DFT results

compound  space group  theory  remark  formation energy [eV/atom]
SnCdSe$_{2}$  P3m1, #156  r2SCAN+rVV10  -  -0.4
Cu$_{2}$HgSiSeTe$_{3}$  Cc, #9  r2SCAN-L  doubtful: it includes the strain energy of another functional's geometry  -0.1
Li$_{2}$MgSnTe$_{4}$  I-4, #82  DFT-LDA  -  -0.6
V3MoC4  P4/mmm  r2SCAN+rVV10  doubtful: it includes the strain energy of another functional's geometry  -0.4